According to r²SCAN+U+rVV10, TlMn<sub>2</sub>SbCl<sub>8</sub> (space group C2/m) has a Tl 6s orbital occupancy per atom of 2.0, a Tl 6s-band center vs. VBM (occupied states) of -2.90 eV, a Tl 6p orbital occupancy per atom of 0.8, a Mn 3d orbital occupancy per atom of 5.2, a Mn 3d-band center vs. VBM (occupied states) of -3.01 eV and a Sb 5s orbital occupancy per atom of 2.0.
At the r2SCAN meta-GGA level, NaCoMnSe<sub>3</sub> (space group P2<sub>1</sub>/m) shows a Co 3d orbital occupancy per atom of 7.5, a Co 3d-band center vs. VBM (occupied states) of -2.69 eV, a Mn 3d orbital occupancy per atom of 5.3, a Mn 3d-band center vs. VBM (occupied states) of -3.45 eV, a Se 4p orbital occupancy per atom of 4.9 and a Se 4p-band center vs. VBM (occupied states) of -3.11 eV.
According to r2SCAN meta-GGA, Ni<sub>3</sub>ZrS<sub>3</sub> (space group R-3) has a Ni 3d orbital occupancy per atom of 8.8, a nickel 3d band centre (filled states only, Fermi level at zero) of -2.14 eV, a Zr 4d orbital occupancy per atom of 3.1, a zirconium 4d band centre (filled states only, Fermi level at zero) of -3.79 eV, a S 3p orbital occupancy per atom of 4.6 and a sulfur 3p band centre (filled states only, Fermi level at zero) of -5.72 eV.
According to r2SCAN meta-GGA, Ca<sub>4</sub>CuGa<sub>3</sub> (space group Pmm2) has a Cu 3d orbital occupancy per atom of 9.8, a copper 3d band centre (filled states only, Fermi level at zero) of -3.09 eV, a Ga 4s orbital occupancy per atom of 1.5, a gallium 4s band centre (filled states only, Fermi level at zero) of -6.00 eV, a Ga 4p orbital occupancy per atom of 3.0 and a gallium 4p band centre (filled states only, Fermi level at zero) of -1.65 eV.